| compound | space group | functional | result |
|---|---|---|---|
| orthorhombic La2Pd3Ge3 | Pmmn, orthorhombic | r2SCAN | Pd–Ge nearest-neighbor distance 2.49 Å; La–Ge nearest-neighbor distance 3.26 Å; La–Pd nearest-neighbor distance 3.28 Å |
| tetragonal ScZrRuAl | P4mm, tetragonal | r2SCAN | Sc–Ru nearest-neighbor distance 2.78 Å; Zr–Ru nearest-neighbor distance 2.81 Å; Sc–Al nearest-neighbor distance 2.93 Å |
| FrSc5Se8 | C2/m | r²SCAN+rVV10 | Sc–Se nearest-neighbor distance 2.62 Å; Fr–Se nearest-neighbor distance 3.73 Å |
| tetragonal NiCu2Zn5 | I4/mmm, tetragonal | r2SCAN | Cu–Zn nearest-neighbor distance 2.55 Å; Ni–Zn nearest-neighbor distance 2.59 Å; nearest-neighbour Zn–Zn distance 2.59 Å |
| orthorhombic Pd5PtZn6 | Immm, orthorhombic | r2SCAN | Pd–Zn nearest-neighbor distance 2.62 Å; Pt–Zn nearest-neighbor distance 2.63 Å |
| CdPu4O12 | C2/m | r²SCAN+U | Pu–O nearest-neighbor distance 1.82 Å; Cd–O nearest-neighbor distance 2.15 Å |
| monoclinic Cu(HSeO3)2 | P21/c, monoclinic | r²SCAN+U | H–O nearest-neighbor distance 1.00 Å; Se–O nearest-neighbor distance 1.68 Å; Cu–O nearest-neighbor distance 1.95 Å |
| triclinic C6H12N2O7P2 | P-1, triclinic | r²SCAN+rVV10 | H–O nearest-neighbor distance 1.00 Å; H–N nearest-neighbor distance 1.03 Å; C–H nearest-neighbor distance 1.08 Å; nearest-neighbour C–C distance 1.39 Å; P–O nearest-neighbor distance 1.50 Å |